Calculated properties

At the HISS level, the oxygen vacancy (V_O) close to the interface of ZnO(11-20) with amorphous Al2O3 (at a depth of 5.3 Å in amorphous Al2O3 from interface 1, 3-fold coordinated by Al) (remark: one site in one model; shallow levels aren't counted; includes a wider rearrangement of the stack; a lower structure may be missing) shows a stable charge across the gap of ZnO of 2 e.